Relaxed structures from a DFT study of the aqueous equilibrium [Zr(OH)4(H2O)2] + C4H6O4 ⇌ [Zr(C4H4O4)(OH)2(H2O)2] + 2 H2O; ligand, in any protonation state: succinate

They can include metastable forms and fragments. Learned potentials proposed many of the starting structures.

A dissolved species (4 C, 12 H, 9 O and 1 Zr atoms, singlet), relaxed in B3LYP-D4 in a continuum of water:
26
pbc="F F F"
Zr 0.666 -1.725 -0.721
O 0.713 -0.047 0.645
C 0.99 1.208 0.631
O 1.862 1.705 -0.113
C 0.208 2.1 1.576
C -1.055 1.466 2.141
C -2.04 1.04 1.086
O -3.002 0.25 1.56
O -2.002 1.38 -0.089
H 0.885 2.365 2.405
H -0.011 3.038 1.046
H -0.831 0.594 2.772
H -1.582 2.185 2.791
O -0.605 -0.159 -1.953
O 1.804 -2.825 0.497
O 2.369 -0.422 -1.566
O 0.909 -2.711 -2.445
O -1.142 -2.377 -0.152
H -3.625 0.022 0.843
H -1.121 0.452 -1.383
H -0.104 0.405 -2.563
H 2.452 -3.513 0.288
H 2.327 0.482 -1.132
H 2.429 -0.288 -2.525
H 1.513 -2.546 -3.181
H -2.008 -2.079 -0.461

A dissolved species (4 C, 10 H, 8 O and 1 Zr atoms, singlet), relaxed in B3LYP-D4 in a continuum of water:
23
pbc="F F F"
Zr -0.606 1.245 -0.329
O -0.57 -0.467 -1.528
C -0.654 -1.77 -1.47
O -0.594 -2.465 -2.487
C -0.815 -2.393 -0.091
C 0.481 -2.383 0.738
C 1.021 -1.011 1.1
O 0.152 -0.045 1.177
O 2.227 -0.831 1.303
H -1.14 -3.433 -0.221
H -1.604 -1.849 0.449
H 0.288 -2.901 1.693
H 1.281 -2.945 0.235
O 1.718 1.323 -0.686
O -0.117 2.827 1.243
O -0.617 2.617 -1.751
O -2.518 1.24 0.161
H 2.147 2.161 -0.917
H 2.288 0.884 -0.026
H 0.555 2.62 1.914
H 0.056 3.737 0.948
H 0.031 3.087 -2.292
H -3.007 0.751 0.837

A dissolved species (4 C, 14 H, 10 O and 1 Zr atoms, singlet), relaxed in B3LYP-D4 in a continuum of water:
29
pbc="F F F"
Zr 0.57 -1.503 -0.67
O 0.785 0.425 0.563
C 0.227 0.784 1.624
O -0.281 -0.065 2.457
C 0.037 2.242 1.924
C -1.136 2.804 1.082
C -0.83 2.793 -0.417
O -0.068 3.667 -0.88
O -1.356 1.862 -1.127
H -0.184 2.373 2.991
H 0.965 2.778 1.678
H -2.05 2.228 1.287
H -1.3 3.844 1.398
O -0.203 -2.579 -2.184
O -0.076 -2.187 1.215
O 0.434 0.24 -2.183
O 1.605 -3.588 -0.365
O -1.601 -0.668 -0.491
O 2.545 -1.234 -0.965
H 0.224 -0.037 -3.089
H -1.66 0.328 -0.612
H 1.036 -4.363 -0.509
H -0.937 -2.25 -2.722
H 2.885 -0.345 -1.14
H 0.456 -2.87 1.649
H 2.376 -3.713 -0.944
H -2.047 -0.877 0.344
H -0.2 -1.052 2.032
H -0.219 0.962 -1.946

A dissolved species (4 C, 10 H, 8 O and 1 Zr atoms, singlet), relaxed in B3LYP-D4 in a continuum of water:
23
pbc="F F F"
Zr 0.687 -2.061 -0.483
O -1.295 -0.76 -0.629
C -0.757 0.172 0.04
O 0.433 -0.016 0.469
C -1.498 1.443 0.35
C -0.598 2.646 0.597
C 0.242 3.015 -0.599
O 1.074 4.031 -0.348
O 0.188 2.467 -1.686
H -2.219 1.628 -0.459
H -2.089 1.24 1.26
H -1.203 3.528 0.859
H 0.08 2.479 1.448
O 1.343 -1.366 -2.218
O -0.333 -2.529 1.603
O 2.432 -2.523 0.351
O -0.245 -3.728 -1.018
H 1.588 4.239 -1.152
H 0.936 -1.204 -3.08
H -0.017 -2.044 2.383
H -0.365 -3.464 1.864
H 2.653 -2.999 1.164
H -1.036 -4.194 -0.716

A dissolved species with 12 outer waters (4 C, 36 H, 21 O and 1 Zr atoms, singlet), relaxed in B3LYP-D4 in a continuum of water:
62
pbc="F F F"
Zr 1.723 -0.297 1.163
O 1.279 1.487 2.298
C 1.55 2.744 2.31
O 2.569 3.226 1.773
C 0.576 3.655 3.032
C -0.828 3.086 3.175
C -1.471 2.722 1.86
O -2.607 2.064 1.993
O -0.991 3.001 0.763
H 0.996 3.84 4.035
H 0.571 4.624 2.513
H -0.843 2.188 3.811
H -1.49 3.817 3.668
O 0.47 0.912 -0.378
O 3.01 -0.892 2.576
O 3.356 1.161 0.332
O 2.307 -1.402 -0.416
O 0.115 -1.373 1.667
H -3.038 1.842 1.088
H 0.034 1.723 -0.038
H 1.01 1.179 -1.173
H 3.688 -0.403 3.059
H 3.214 2.03 0.809
H 3.228 1.346 -0.616
H 3.022 -1.178 -1.047
H -0.419 -1.951 1.071
O 1.18 0.155 -4.563
H 1.741 -0.655 -4.555
H 0.301 -0.202 -4.297
O -1.899 -0.517 3.277
H -1.141 -0.797 2.7
H -2.22 0.314 2.884
O 2.14 1.454 -2.427
H 2.248 2.39 -2.659
H 1.754 1.018 -3.243
O -3.772 1.399 -0.208
H -3.882 2.151 -0.811
H -3.137 0.783 -0.665
O 2.592 -2.246 -4.146
H 1.924 -2.618 -3.542
H 3.223 -1.78 -3.553
O -1.448 -2.8 -0.088
H -1.793 -1.953 -0.453
H -2.218 -3.261 0.328
O -1.942 -0.301 -1.164
H -1.085 0.088 -0.879
H -1.788 -0.552 -2.105
O -1.011 -1.204 -3.57
H -0.412 -1.815 -3.062
H -1.513 -1.769 -4.177
O 0.584 -2.766 -2
H -0.131 -3.033 -1.384
H 1.202 -2.241 -1.423
O -3.537 -4.047 1.177
H -4.357 -4.013 0.661
H -3.698 -3.456 1.958
O 4.078 -0.619 -2.45
H 3.627 0.247 -2.53
H 5.024 -0.426 -2.368
O -3.833 -2.42 3.346
H -4.684 -1.956 3.359
H -3.147 -1.702 3.305

A dissolved species with 12 outer waters (4 C, 36 H, 21 O and 1 Zr atoms, singlet), relaxed in B3LYP-D4 in a continuum of water:
62
pbc="F F F"
Zr 0.487 -1.39 -0.251
O 1.153 -0.34 1.488
C 1.942 0.637 1.768
O 3.027 0.813 1.174
C 1.503 1.609 2.843
C 0.138 1.322 3.451
C -1.007 1.367 2.467
O -2.039 0.649 2.832
O -0.984 2.044 1.435
H 2.273 1.601 3.631
H 1.541 2.614 2.396
H 0.118 0.353 3.967
H -0.089 2.087 4.215
O 0.093 0.782 -0.804
O 1.109 -3.188 0.419
O 2.587 -0.771 -0.96
O 0.262 -1.837 -2.234
O -1.474 -1.554 0.208
H -2.806 0.622 2.154
H -0.331 1.363 -0.144
H -0.093 1.113 -1.726
H 1.095 -3.921 -0.228
H 2.955 -0.133 -0.296
H 2.563 -0.327 -1.844
H 0.874 -1.462 -2.893
H -2.081 -0.888 -0.149
O -2.84 2.9 -0.514
H -2.254 2.613 0.217
H -3.197 2.059 -0.881
O -4.092 0.208 1.339
H -4.05 -0.764 1.502
H -3.988 0.298 0.366
O 0.672 -4.614 -2.106
H 1.487 -4.827 -2.584
H 0.523 -3.655 -2.279
O -3.775 0.46 -1.441
H -3.147 0.01 -2.061
H -4.631 0.462 -1.894
O 2.073 0.138 -3.452
H 1.316 0.763 -3.498
H 2.693 0.409 -4.145
O -2.004 -0.681 -3.191
H -1.232 -1.198 -2.837
H -2.372 -1.207 -3.916
O 2.803 -1.602 4.098
H 3.056 -2.059 3.26
H 3.272 -2.087 4.792
O 3.48 -2.864 1.726
H 3.965 -2.225 1.181
H 2.632 -3.015 1.233
O -3.463 -2.461 1.805
H -2.67 -2.278 1.239
H -3.956 -3.152 1.337
O 4.806 2.784 1.925
H 4.143 2.106 1.656
H 4.671 3.517 1.307
O -0.337 1.523 -3.318
H -0.782 2.401 -3.204
H -1.045 0.859 -3.476
O -1.591 3.865 -2.733
H -0.971 4.569 -2.492
H -2.009 3.579 -1.878

A dissolved species with 12 outer waters (4 C, 34 H, 20 O and 1 Zr atoms, singlet), relaxed in B3LYP-D4 in a continuum of water:
59
pbc="F F F"
Zr -0.286 0.046 -0.48
O -0.109 -1.522 -1.865
C 0.2 -2.773 -1.988
O 0.689 -3.218 -3.038
C -0.049 -3.693 -0.806
C 1.045 -3.625 0.271
C 1.071 -2.386 1.145
O 0.155 -1.496 0.975
O 1.955 -2.264 2.015
H -0.09 -4.721 -1.187
H -1.025 -3.448 -0.364
H 0.93 -4.482 0.955
H 2.048 -3.734 -0.173
O 2.003 0.078 -0.471
O 0.063 1.408 1.29
O -0.206 1.38 -1.953
O -2.228 0.109 -0.117
H 2.508 0.592 -1.165
H 2.414 0.264 0.401
H 0.913 1.206 1.76
H 0.019 2.402 1.136
H 0.319 1.336 -2.785
H -2.793 -0.152 0.645
O -0.252 3.995 0.868
H -0.599 4.036 -0.069
H 0.5 4.603 0.915
O -1.382 3.794 -1.55
H -0.926 2.946 -1.785
H -2.237 3.48 -1.17
O -2.71 3.75 2.22
H -1.838 3.998 1.847
H -2.513 2.936 2.733
O -2.264 -2.792 2.085
H -1.493 -2.385 1.651
H -2.894 -2.046 2.166
O 2.382 0.427 2.236
H 3.072 0.716 2.851
H 2.265 -0.547 2.363
O -1.913 1.281 3.284
H -1.169 1.231 2.641
H -1.521 1.136 4.158
O -3.528 2.619 -0.225
H -3.32 2.999 0.66
H -3.085 1.74 -0.225
O 1.169 -1.466 -5.074
H 0.964 -2.084 -4.325
H 0.454 -1.6 -5.715
O -3.707 -0.413 2.159
H -4.623 -0.105 2.217
H -3.161 0.219 2.69
O 3.327 1.346 -2.39
H 3.455 2.288 -2.202
H 2.666 1.317 -3.126
O 1.328 1.09 -4.222
H 1.25 1.676 -4.989
H 1.251 0.16 -4.57
O 3.897 -4.208 2.342
H 4.403 -3.93 3.121
H 3.207 -3.513 2.232

A dissolved species with 12 outer waters (4 C, 34 H, 20 O and 1 Zr atoms, singlet), relaxed in B3LYP-D4 in a continuum of water:
59
pbc="F F F"
Zr -0.431 -0.283 -0.265
O -0.546 -2.276 -0.971
C -0.658 -3.491 -0.537
O -0.628 -4.46 -1.311
C -0.798 -3.69 0.962
C 0.55 -3.595 1.69
C 1.196 -2.225 1.759
O 0.477 -1.19 1.463
O 2.375 -2.12 2.139
H -1.222 -4.685 1.144
H -1.492 -2.936 1.36
H 0.414 -3.91 2.739
H 1.285 -4.294 1.261
O 1.778 -0.234 -0.907
O 0.069 1.691 0.575
O -0.726 0.476 -2.099
O -2.297 -0.121 0.393
H 1.954 0.343 -1.688
H 2.427 0.009 -0.187
H 0.717 1.879 1.308
H -0.145 2.55 0.112
H 0.019 0.71 -2.69
H -3.076 0.31 -0.037
O -2.424 2.562 -2.26
H -1.834 1.76 -2.243
H -1.969 3.17 -1.64
O -0.621 -7.073 -0.431
H -0.658 -6.13 -0.72
H -1.517 -7.41 -0.58
O -2.525 1.056 2.874
H -2.583 2.006 2.688
H -2.446 0.631 1.982
O -0.028 0.355 3.828
H 0.176 -0.269 3.104
H -0.931 0.675 3.583
O -0.519 3.928 -0.712
H -0.494 4.76 -0.216
H 0.097 4.04 -1.48
O 1.724 2.021 2.635
H 1.123 1.512 3.243
H 1.849 2.896 3.031
O -4.353 1.201 -0.85
H -3.753 1.796 -1.366
H -4.824 1.784 -0.236
O 3.382 0.271 1.186
H 2.913 0.96 1.705
H 3.113 -0.571 1.624
O 0.97 3.914 -2.993
H 1.555 4.646 -3.243
H 0.208 3.937 -3.632
O 1.754 1.303 -3.147
H 2.223 1.121 -3.975
H 1.588 2.278 -3.128
O -1.301 3.797 -4.465
H -1.266 3.178 -5.21
H -1.802 3.322 -3.756
O 3.881 -4.346 2.821
H 4.703 -3.984 3.183
H 3.343 -3.555 2.583

A dissolved species with 12 outer waters (4 C, 38 H, 22 O and 1 Zr atoms, singlet), relaxed in B3LYP-D4 in a continuum of water:
65
pbc="F F F"
Zr 0.641 0.378 -0.191
O 0.689 2.213 1.025
C 1.021 3.451 0.95
O 1.9 3.882 0.172
C 0.291 4.418 1.865
C -1.05 3.898 2.371
C -1.968 3.456 1.26
O -2.883 2.582 1.636
O -1.875 3.855 0.1
H 0.954 4.62 2.723
H 0.18 5.37 1.327
H -0.928 3.06 3.072
H -1.577 4.693 2.926
O -0.491 1.967 -1.483
O 2.166 -0.34 0.942
O 2.409 1.657 -1.106
O 0.71 -0.447 -2.061
O -1.173 0.116 0.769
H -3.506 2.317 0.866
H -1.055 2.615 -1.015
H -1.048 1.534 -2.179
H 3.015 0.147 1.027
H 2.314 2.592 -0.756
H 2.376 1.687 -2.094
H 1.061 -1.351 -2.234
H -1.629 0.879 1.158
O 0.149 -2.147 0.111
H -0.232 -2.292 1.005
H 1.031 -2.582 0.11
O -3.703 -3.113 -1.314
H -2.778 -3.423 -1.476
H -3.988 -3.582 -0.516
O -1.695 0.25 -3.213
H -0.845 -0.182 -2.959
H -2.318 -0.048 -2.507
O -3.175 -0.445 -0.997
H -2.426 -0.366 -0.353
H -3.424 -1.4 -1.032
O 1.593 -1.717 3.248
H 0.623 -1.831 3.178
H 1.82 -1.189 2.441
O 4.545 1.138 0.614
H 5.251 0.556 0.296
H 4.007 1.346 -0.179
O 2.787 -4.057 2.492
H 2.314 -3.256 2.841
H 2.143 -4.778 2.557
O -4.503 1.758 -0.206
H -4.103 0.914 -0.549
H -4.544 2.353 -0.971
O -1.132 -1.879 2.537
H -1.3 -1.074 1.976
H -1.993 -2.292 2.701
O 2.841 -2.855 -0.004
H 2.786 -1.923 0.318
H 2.899 -3.397 0.819
O 1.698 -3.027 -2.573
H 2.145 -3.11 -1.703
H 0.83 -3.454 -2.444
O 1.997 1.184 -3.762
H 1.369 1.796 -4.174
H 1.435 0.53 -3.265
O -1.048 -3.78 -1.719
H -0.678 -3.191 -1.014
H -0.926 -4.681 -1.383

A dissolved species with 12 outer waters (4 C, 38 H, 22 O and 1 Zr atoms, singlet), relaxed in B3LYP-D4 in a continuum of water:
65
pbc="F F F"
Zr 1.006 -0.452 0.5
O 0.658 1.19 1.957
C 1.098 2.343 2.278
O 2.243 2.761 1.967
C 0.175 3.249 3.073
C -1.249 2.724 3.225
C -1.909 2.433 1.902
O -2.798 1.468 1.932
O -1.627 3.05 0.869
H 0.629 3.392 4.067
H 0.19 4.237 2.589
H -1.288 1.818 3.845
H -1.871 3.482 3.731
O -0.218 1.13 -0.626
O 2.522 -0.995 1.718
O 2.537 1.14 -0.174
O 1.337 -0.997 -1.488
O -0.866 -0.986 1.221
H -3.232 1.285 1.01
H -0.765 1.8 -0.171
H -0.715 0.796 -1.397
H 3.121 -0.343 2.146
H 2.617 1.818 0.542
H 2.282 1.638 -0.997
H 1.427 -1.954 -1.606
H -1.397 -0.28 1.62
O 0.9 -2.838 0.449
H 0.191 -3.217 1.032
H 1.754 -3.253 0.737
O -0.147 -4.289 -1.753
H 0.298 -5.148 -1.808
H 0.302 -3.816 -1.019
O -2.621 -4.186 -0.597
H -1.783 -4.364 -1.094
H -3.244 -4.883 -0.853
O 3.375 -3.478 1.348
H 3.219 -2.528 1.61
H 3.383 -3.977 2.179
O -1.329 -3.549 1.846
H -1.351 -2.563 1.753
H -1.872 -3.871 1.096
O -0.747 2.334 -3.461
H -0.867 1.356 -3.412
H -0.859 2.567 -4.395
O 4.142 0.945 2.937
H 3.579 1.675 2.598
H 4.991 1.052 2.482
O -3.911 0.889 -0.312
H -3.585 1.558 -0.962
H -3.515 0.027 -0.586
O 2.866 -0.025 -3.486
H 2.474 -0.345 -4.312
H 2.304 -0.416 -2.762
O -2.545 -1.422 -0.906
H -1.904 -1.304 -0.158
H -2.768 -2.378 -0.883
O -0.949 -0.361 -2.886
H -0.082 -0.672 -2.524
H -1.614 -0.81 -2.311
O 2.004 2.411 -2.546
H 2.348 1.629 -3.039
H 1.059 2.457 -2.807
O -2.86 3.028 -1.718
H -2.418 3.187 -0.86
H -2.13 2.83 -2.346
